r2SCAN with semicore states predicts that an In atom (bonded to 5 O at 2.04 to 2.32 Å) in amorphous InGaZnO4 of low density (4.75 g/cm³) (defect-free, quenched sample 4) (remark: such values missed their lab check, which had only other elements; a learned potential made the glass; the sign means little, as η is near 1) has a ¹¹⁵In NMR quadrupolar coupling parameter C_Q of -327 MHz.